Simulation summary

With RPBE//r²SCAN+rVV10, we obtain for the etch step (*O)SiF3 + H2O(g) + H2O(g) → *OH + H2O(g) + SiF3(OH)(g) (H2O breaking the last Si-O back bond, with a second H2O as the proton's relay; once the site has reacted with 2 HF) on amorphous SiO2 with a surface OH density of 4.1 nm⁻² (scission of the 1.60 Å bond at the Si with starting bonds Si-F 1.56, 1.57, 1.57 Å and Si-O 1.60 Å, in-plane cell area 1.45 nm²) (remark: r2SCAN+rVV10 missed its lab check on barriers; one patch of a glass that a learned potential made; one site of one small amorphous model; the surface is metastable, as it has a lower form) an E(TS) − E(adsorbed reactants) of 0.48 eV, a ΔETS vs. isolated reactants of 0.29 eV, an activation energy of the reverse reaction starting from the adsorbed products of 0.36 eV and an overall barrier height (greatest energy of any state above any preceding one, desorption steps included) of 0.51 eV. Calculations on the reaction N-H* + MoO2Cl2 → N-MoO2Cl* + HCl (first ligand exchange) on aminated monoclinic HfO2(001), with 3.8 bridging NH2 and 3.8 bridging OH per nm² (periodic surface cell, 1.06 nm²) with HSE06-D3(BJ)//r²SCAN+rVV10 (remark: r2SCAN+rVV10 missed its lab check on barriers; a higher saddle may lie on the way; a lower path may exist) yield a surface reaction barrier from the adsorbed reactant, E_act of 1.64 eV, an energy of the transition state above the separated reactants of -0.50 eV, an Eb,rev from an intermediate state of 0.92 eV and an overall kinetic barrier for reaction and desorption (largest cumulative climb between any state and a later one) of 2.09 eV. With rev-vdW-DF2//r²SCAN+rVV10, we obtain for the reaction SnCl4(g) + H* → SnCl3* + HCl(g) (exchange with a surface group; the two bonds swap partners) at a surface Si atom on H-covered Si(111) (1.15 nm² cell) (remark: not checked against measurements; other bonds change too) an E(TS) − E(adsorbed reactants) of 1.54 eV, a ΔETS (vs. separated reactants) of 1.18 eV, a reverse barrier height measured from the adsorbed product state of 1.78 eV and an overall kinetic barrier (largest E_later − E_earlier over all pairs of states, counting desorption) of 1.55 eV. With r²SCAN+rVV10, we obtain for the reaction tBuCOOH → O2CtBu* + H* (by O-H scission, opening one of the surface's Si-N bonds; tBuCOOH = pivalic acid) on amorphous Si3N4 surface with 4.3 NH2 nm⁻² and 4.3 NH nm⁻² (simulation cell cross-section 1.16 nm²) (remark: this method missed its lab check on barriers; its edge-sharing tetrahedra may be unusually reactive; one patch of a glass that a learned potential made; the slab has a lower form) an ETS − EIS, with the adsorbed state as initial state (IS) of 0.43 eV and a saddle-point energy relative to the isolated reactants of -0.65 eV.